Simulation summary

copper substituted on the Al sublattice at the symmetric (112)[1-10] tilt grain boundary in θ-CuAl2, solute concentration per unit boundary area: 1.21 nm⁻² | RPBE (remark: not checked against measurements; may include another fault beside the boundary; a lower structure may exist) | energy of segregation from the same kind of site in bulk CuAl2 to the most stable site (negative if bound): -0.66 eV